DFT results

We ran r2SCAN+rVV10 on Rb2NaAmCl6 (C2/m) and found that its E_form is -2.33 eV atom⁻¹. We ran r2SCAN meta-GGA on Ag6Ga (R-3m) and found that its E_form is 0.03 eV atom⁻¹. When FeAg3Br2F6 (C2, no. 5) is calculated with r2SCAN+U, the E_form is -1.45 eV atom⁻¹. We ran r2SCAN meta-GGA on InPt2La5 (I4/mcm, no. 140) and found that its E_form is -0.85 eV atom⁻¹.